Computed values

Within optB88-vdW//rev-vdW-DF2, H* on Mo(321) with 5.4 pre-adsorbed I* per nm² (cell cross-section 1.11 nm^2) (remark: the same calculation in rev-vdW-DF2 missed its lab check on clean surfaces) is found to have a ΔE_form, H₂(g) reference of -0.50 eV and a coverage-induced change in adsorption energy from the clean surface (positive if weaker) of 0.26 eV.